DFT results

- Bi4Sb2Se3Te6 (P3m1), neutral antimony-on-bismuth antisite defect (site 2 of 4), 45-site supercell: rVV10 computed gap between filled and empty levels 0.118 eV
- BaAg2TiF8 (P2/m), neutral fluorine vacancy (1-fold site), 36-site supercell: HISS computed gap between filled and empty levels 2.877 eV, net spin moment of the cell 1 μB, largest spin moment on one atom 0.782 μB